{"compound": "antipolar o-Hf0.5Zr0.5O2 (Pbca) with 6.25% Mg cation substitution compensated by 3.12% vacancies on the O sublattice", "system": "in-plane lattice fixed to the polar phase's (001) plane at -2% biaxial strain, most stable orientation of this phase, one Hf15Zr15Mg2O62 special quasirandom structure", "method": "DFT (LDA)", "remark": "not checked against measurements", "relative energy (polar Pca2_1 film = 0) [meV per formula unit]": -44.6}
{"compound": "antipolar o-HfO2 (Pbca) with 6.25% Er cation substitution compensated by 1.56% vacancies on the O sublattice", "system": "in-plane lattice fixed to the polar phase's (001) plane at -2% biaxial strain, most stable orientation of this phase, one Hf30Er2O63 special quasirandom structure", "method": "DFT (r2SCAN)", "remark": "not checked against measurements", "relative energy (polar Pca2_1 film = 0) [meV per formula unit]": -39.5}
{"compound": "antipolar o-Hf0.5Zr0.5O2 (Pbca) with 3.12% Sr cation substitution compensated by 1.56% vacancies on the O sublattice", "system": "in-plane lattice fixed to the polar phase's (001) plane at +2% biaxial strain, most stable orientation of this phase, one Zr16Hf15SrO63 special quasirandom structure", "method": "DFT-PBEsol", "remark": "not checked against measurements", "relative energy (polar Pca2_1 film = 0) [meV per formula unit]": -25.7}
{"compound": "t-HfO2:In (P42/nmc) with 6.25% In on the cation sublattice and 1.56% charge-compensating V_O on the O sublattice", "system": "in-plane lattice fixed to the polar phase's (111) plane at +2% biaxial strain, most stable orientation of this phase, one Hf30In2O63 special quasirandom structure", "method": "r2SCAN+rVV10", "remark": "this method missed its lab check; the tetragonal cell is distorted, and is tetragonal only on average", "relative energy (polar Pca2_1 film = 0) [meV per formula unit]": 31.3}
{"compound": "t-ZrO2:Ba (P42/nmc) with 6.25% Ba on the cation sublattice and 3.12% charge-compensating V_O on the O sublattice", "system": "in-plane lattice fixed to the polar phase's (111) plane at +2% biaxial strain, most stable orientation of this phase, one Zr30Ba2O62 special quasirandom structure", "method": "DFT (LDA)", "remark": "the same calculation in r2SCAN+rVV10 missed its lab check; the polar phase is strongly distorted; the tetragonal cell is distorted, and is tetragonal only on average", "relative energy (polar Pca2_1 film = 0) [meV per formula unit]": -20.0}
{"compound": "polar orthorhombic (Pca21) HfO2 with Be on 3.12% of the cation sites and compensating vacancies on 1.56% of the O sites", "system": "clamped to the polar phase's (111) plane at 0% biaxial strain, in its own lowest orientation, one quasi-random Hf31BeO63 cell", "method": "DFT (LDA)", "remark": "not checked against measurements", "relative energy (polar Pca2_1 film = 0) [meV per formula unit]": 0.0}
{"compound": "Be-doped monoclinic Hf0.5Zr0.5O2 (P21/c) with Be on 3.12% of cation sites and charge-compensating vacancies on 1.56% of O sites", "system": "in-plane lattice fixed to the polar phase's (111) plane at -2% biaxial strain, most stable orientation of this phase, one Zr16Hf15BeO63 special quasirandom structure", "method": "HSE06 on r2SCAN+rVV10 geometries", "remark": "not checked against measurements; the monoclinic phase is strongly distorted", "relative energy (polar Pca2_1 film = 0) [meV per formula unit]": -28.0}
{"compound": "antipolar orthorhombic (Pbca) HfO2 with Ba on 6.25% of the cation sites and compensating vacancies on 3.12% of the O sites", "system": "clamped to the polar phase's (001) plane at -2% biaxial strain, in its own lowest orientation, one quasi-random Hf30Ba2O62 cell", "method": "HSE06 on r2SCAN+rVV10 geometries", "remark": "not checked against measurements", "relative energy (polar Pca2_1 film = 0) [meV per formula unit]": -62.1}